Computed values

formula	case	theory	remark	result
amorphous Ga2O3	O atom (neighbours Ga at 1.86 Å (which has 4 O), Ga at 1.88 Å (4 O), Ga at 1.92 Å (2 O); 2.72 Å from the defect) at an O vacancy holding one H (charge 0; as H on metal; the missing O was bonded to 2 Ga; nearest metals Ga at 1.2 Å, Ga at 2.2 Å, Ga at 3.2 Å, Ga at 3.5 Å and Ga at 3.5 Å)	LAK on r2SCAN geometries	a learned potential made the glass; this form is never the stable one in HSE06	integrated s spin density within the atom's PAW sphere 0.006 electrons; spin-up minus spin-down p occupancy of the atom's PAW sphere 0.026 electrons
atomic I adlayer on Cu(111)	periodic surface cell of 0.9 square nanometres	rev-vdW-DF2	-	Φ at 7.8 adsorbates per nm² 5.03 eV; Δq_Bader per adsorbate (mean, negative for electron gain) at 7.8 nm⁻² -0.23 e
Mo(110) with 5.4 Cl per nm² on its terrace	etch step *MoOCl2 + *Cl → MoOCl3(g) (the Mo is an adatom, and takes Cl from the terrace), 1.12 nm² cell	r2SCAN+rVV10	not checked against measurements; the open-shell product is less sure	E_rxn to the isolated products 5.03 eV; product desorption energy from the most stable adsorption geometry found 5.09 eV
interstitial O in amorphous In-Zn oxide (In:Zn = 1:3)	at a site where it rests at charge 0 as a peroxide ion, with O bonded to Zn at 1.99 Å, In at 2.20 Å, In at 2.52 Å, and O bonded to Zn at 1.95 Å, In at 2.14 Å	HSE06	a learned potential made the glass; not checked against measurements, and a related check on crystals missed; a single hole may be bound too weakly; one site in one model	effective correlation energy U_eff -0.52 eV
amorphous InGaZnO4 with a low mass density of 4.75 g cm⁻³	O atom (bonded to 2 In and 1 Ga; 2.77 Å from the defect) at interstitial H (charge -1; as a hydroxyl; nearest metals Zn at 2.4 Å, In at 2.6 Å, In at 2.6 Å, In at 2.9 Å and Zn at 3.2 Å)	r2SCAN	not checked against measurements; a learned potential made the glass; it may ionize in a larger cell; metals trap two of the electrons, and in HSE06 such forms are almost never as stable as charge +1; without the cell's charged background, about 0.2 eV higher per unit of positive charge; with the core hole its sign may differ	initial-state O 1s binding energy relative to the average for oxygen in the defect-free film 0.12 eV; initial-state O 1s core-level binding energy shift relative to the same atom in the defect-free structure -0.06 eV
sphalerite (ZnS)	Cu substitutional on Zn, minimum-energy configuration at every charge state	r2SCAN	not checked against measurements	relaxation volume in charge state 0 -3.6 Å3; minimum dE_f/dε over defect orientations for biaxial tensile strain in the (001) plane, charge state 0 -31 meV/%; biaxial strain coefficient of the defect formation energy ((001) plane, tensile positive), highest value over all orientations, charge state 0 37 meV/%; dE_f/dε for uniaxial stress ∥ [110] (ε > 0 in tension, q = 0, min. over orientations) -16 meV/%; strain derivative of the defect formation energy for uniaxial stress along [110] (tensile strain positive), charge state 0, maximum over defect orientations 19 meV/%
Ge(100) (2×1) reconstructed surface with every dimer atom capped by one H	reaction Ge-H* + GeCl4 → Ge-Cl* + GeHCl3, 1.28 nm² surface unit cell, gas-phase pressure of 10 Pa	transition-state theory on optB88-vdW//r2SCAN+rVV10	r2SCAN+rVV10 missed its lab check on sticking probabilities; with estimated vibrations	activation energy for reaction out of the adsorbed state from the Arrhenius equation at 250 °C 0.92 eV; log10 of the surface reaction rate constant relative to the adsorbed state, k in s⁻¹, T = 250 °C 3.5; common logarithm of the rate coefficient for the reverse process (per second) at 250 °C 0.7; log10 of the fraction of impinging molecules that react at 250 °C -8.9
c-Si	Ga substitutional complexed with interstitial F, charge 0, atom: F with 1 Si at 1.66 Å and 1 Ga at 1.99 Å, part of the defect	r2SCAN ΔSCF	such values missed their lab check, which had only other elements; one k-point can split like atoms by about 0.3 eV	ΔEB(F 1s) relative to F_i (q = +1) -1.52 eV; F 1s initial-state CLS vs. F_i (q = +1) -1.57 eV; final-state component of the F 1s CLS (vs. F_i with q = +1) 0.05 eV
the gas-phase dissociative ionization e⁻ + tBuF → CH3CF(CH2)CH3 + H⁺ + 2 e⁻	parent molecule: tert-butyl fluoride	ωB97M-V//ωB97X-D3(BJ)	-	thermodynamic energy threshold E_thr at 0 K 17.84 eV
gas-phase dissociative ionization e⁻ + Nb(NtBu)(NEt2)3 → Nb(NtBu)(NEt2)2 + NEt2⁺ (rearranged) + 2 e⁻	-	B2GP-PLYP-D3(BJ)//ωB97X-D3(BJ)	not checked against measurements	thermodynamic energy threshold E_thr at 0 K 8.82 eV
zinc-blende SiGe	B substitutional on Ge complexed with a vacancy on the Si sublattice, an ordered alloy, charge -1, spin 1, about C3v symmetry, nucleus: Ge with 4 Si at 2.40 to 2.42 Å, 4.09 Å from the atom with the most spin, mean of 6 alike	HSE06	the ground state is unsure; the isotropic part lacks core polarization	⁷³Ge hyperfine principal value A1 (ordered by increasing magnitude) -4.12 MHz; principal HFCC A(⁷³Ge), intermediate in magnitude -4.25 MHz; ⁷³Ge principal hyperfine coupling constant (largest in magnitude) -7.02 MHz
wurtzite AlN with B on 4.17% of the cation sites	(0001) film at -2% biaxial strain, one quasi-random Al46B2N48 cell	PBEsol	not checked against measurements	a-axis length 3.029 angstrom; c 5.006 angstrom
amorphous Si3N4 with 4.3 NH2 and 4.3 NH per nm²	-	r2SCAN+rVV10	one small patch, and a learned potential made the glass; the surface is metastable, as it has a lower form; a thin slab's edges, which may be those of its other face	valence band maximum relative to vacuum -4.50 eV
an isolated pair of neutral Be and Sb atoms	lowest electronic state found, the interaction energy over the bare nuclei's repulsion	scalar-relativistic r2SCAN	not checked against measurements	ratio of the interatomic potential to the unscreened nuclear Coulomb repulsion at 0.9 Å 0.0204; ratio of the interatomic potential to the unscreened nuclear Coulomb repulsion at 1 Å 0.0150; ratio of the interatomic potential to the unscreened nuclear Coulomb repulsion at 1.1 Å 0.0112; ratio of the interatomic potential to the unscreened nuclear Coulomb repulsion at 1.2 Å 0.00838; ratio of the interatomic potential to the unscreened nuclear Coulomb repulsion at 1.3 Å 0.00621; ratio of the interatomic potential to the unscreened nuclear Coulomb repulsion at 1.4 Å 0.00452
OSG (SiCOH) with one methyl group per Si atom (modeled as Si22C22O33H66)	one Ne atom, static geometry at the minimum-energy site of one simulation cell, centre 2.54 Å from the closest atom of the guest-free glass, closest contact Ne···H = 2.61 Å	r2SCAN+rVV10	the glass is a bond-switching model	Bader charge on Ne -0.02 e; maximum host-atom displacement 0.10 angstrom; host strain energy 0.00 eV
aqueous conversion of [Ti(C6H5O7)(OH)(H2O)2] (distorted octahedral, singlet, ligand bound by 1 alcohol O and 2 carboxyl O, protonated at carboxyl O) to [Ti(C6H6O7)(OH)2(H2O)2] (octahedral, singlet, ligand bound by 1 alcohol O and 1 carboxyl O, protonated at carboxyl O ×2)	balanced by liquid water; ligand, in any protonation state: citrate	LC-ωPBE-D3(BJ)/SMD//B3LYP-D4 with no outer waters	not checked against measurements	standard Gibbs free energy change at 25 °C 19.3 kJ mol⁻¹